First-principles data

| Compound | Symmetry | System | expt. | Method | Remark | Bulk elastic modulus [GPa] |
|---|---|---|---|---|---|---|
| TiVC2 | Fd-3m, cubic | - | - | SevenNet-l3i5 (machine-learned potential) | - | 263 |
| Mn3SnAs | R-3m, rhombohedral | - | - | MACE-MPA-0 (machine-learned potential) | not the ground state; doubtful: it relaxed to a cell whose proportions differ from the given one's by over 8% | 69 |
| α-AuTi3 | Pm-3m, cubic | - | - | DFT-r2SCAN | - | 144 |
| Rb2Bi3 | Fmmm, orthorhombic | - | - | PET-OMat-S (machine-learned potential) | - | 18 |
| BiInN2 | R-3m, rhombohedral | - | - | PET-OMat-S (machine-learned potential) | - | 152 |
| SnSi2Ge3 | Cm, monoclinic | Cm order | - | GFN1-xTB (tight binding) | - | 72 |
| CuGaSTe | R3m, rhombohedral | - | - | PET-MAD-S 1.6+D3(BJ) (machine-learned potential) | - | 60 |
| elemental silicon | - | - | bulk modulus 98.8 GPa (isothermal) | DFT (LDA) | - | 97 |